First-principles data

According to r²SCAN+U and HSE06, inverse trirutile Cr2TeO6 has a low-frequency dielectric constant of 10.0.